Simulation summary

Crystal	Space group	Case	Functional	Remark	ΔBE(P 2p) vs. defect-free bulk [eV]
zinc-blende InP	F-43m	C on P's site next to a vacancy of P, charge 0, atom: P with 4 In at 2.53 to 2.59 Å, 4.2 Å from the defect	HSE06 ΔSCF on r2SCAN geometries	such values missed their lab check, which had only other elements; one k-point can split like atoms by about 0.3 eV	0.16